DFT results

DD-r2SCANH gives the Te(I) defect in H6AlO4I (#15) (1-in-4 replacement) (remark: doubtful) a theoretical widest band gap in the vicinity of the Fermi level of 3.451 eV.